Computed values

Crystal & Case & Functional & Average transverse effective charge Z*T of Cr [e] & Average transverse effective charge Z*T of Hf [e] & Average transverse effective charge Z*T of Zr [e] & Average transverse effective charge Z*T of O [e] \\
\hline
monoclinic P21/c Hf₀.₅Zr₀.₅O₂ with 6.25% cation-site Cr doping and 1.56% of O sites vacant for charge compensation & σ = 0, single SQS configuration, Hf₁₅Zr₁₅Cr₂O₆₃ & r2SCAN+rVV10 & 3.38 & 5.16 & 5.24 & -2.58 \\